Calculated properties

Calculations on the aqueous cleavage of the Si-C bond of Si(OH)3-C≡CH (a cluster model of a low-k film, as made or after a plasma) by HF2⁻ (3 further explicit waters, etchant at 1 mol/L, associative path) with ωB97M-V/SMD//B3LYP-D4 (remark: this method missed its lab check) yield an electronic energy ΔE of the product complex referenced to the free reactants of -125.8 kJ mol⁻¹.